| Compound | Symmetry | System | Theory | Result |
|---|---|---|---|---|
| NO₂Zr₈ | - | slab model of the (101̄0) surface, ~12 Å thick, indexed on the ordered crystal's axes | r2SCAN | theoretical bandgap energy 0.00 eV |
| Ge₂Ru₇Si₅ | P4/mmm, tetragonal | - | PET-OMat-S (machine-learned potential) | elastic modulus C44 76.48 GPa; VRH Poisson's ratio 0.308 |